Computed values

Formula & Case & Theory & Remark & ion-clamped dielectric constant in the a direction & Clamped-ion permittivity along the b axis & High-frequency relative permittivity parallel to the c axis \\
\hline
perovskite compound SrZrO$_3$ & (001) film at +2% biaxial strain, space group Pnma, pseudocubic axes a ≤ b & DFT-LDA & the same calculation in PBEsol on the r2SCAN+rVV10 structure missed its lab check & 4.69 & 4.69 & 4.63 \\